Computed values

We ran MS0 on a (001) surface slab of Zn<sub>2</sub>Rh<sub>4</sub>Sr<sub>3</sub> (~8 Å thick, indexed on the ordered crystal's axes, outermost Rh replaced by Ir) (remark: doubtful) and found that its WF is 2.90 eV.
When FeV<sub>5</sub>C<sub>2</sub> (Pmn2<sub>1</sub>) is calculated with r²SCAN, the heat of formation is -0.27 eV per atom.
When WAu5ZnPd (Fmm2) is calculated with TM, the DOS within ~0.4 eV of E<sub>F</sub> is 0.607 states/eV per atom.
We ran TM on the (11-20) surface of Zn2WMoN4 (P-6m2) (4.3 Å film) (remark: doubtful: it includes the strain energy of another functional's geometry) and found that its surface formation energy is 2.86 J m⁻².
We ran HSE06 on the (110) surface of Zr3Pd5 (P4/mmm) (12.2 Å film) and found that its DOS within ~0.2 eV of E<sub>F</sub> is 0.439 states/eV per atom.
When Mg2Au4AgAl (R-3m) is calculated with HSE06, the DOS within ~0.4 eV of E<sub>F</sub> is 0.221 states/eV per atom.
We ran PBEsol on Ag substituting for Hg (next to 1 Cl and 1 P) in Hg2PCl2 (C2/m) (1 in 12) and found that its substitutional energy is 0.95 eV.
When Pb substituting for Mo in W4Mo (I4/m) (1 in 5) is calculated with HSE06, the DOS within ~0.4 eV of E<sub>F</sub> is 0.336 states/eV per atom.
We ran AM05 on U3Al2Si3 (I4cm) (remark: doubtful: the result may owe much to the strain of another method's geometry) and found that its near-E<sub>F</sub> spin polarization is 15.22 % and its maximum local spin moment is 1.368 Bohr magnetons.
We ran r²SCAN on neutral Ir<sub>Ga</sub> (next to 6 Ga and 8 Ir) in Ga<sub>5</sub>Ir<sub>6</sub>Hf (Immm) (24-atom supercell, elemental reference states) and found that its formation energy is 1.44 eV.
We ran SOGGA on a (110) surface slab of ZnAgTe<sub>2</sub> (approximately 9 Å thick, with Se on the outermost Te sites) (remark: doubtful: the cells may differ in a second way, such as a distortion that only some of them made, so their differences needn't come from the stated change) and found that its WF is 5.27 eV.
When AgKF<sub>5</sub> (C2/m) is calculated with r²SCAN, the DOS within ~0.2 eV of E<sub>F</sub> is 0.072 states/eV per atom.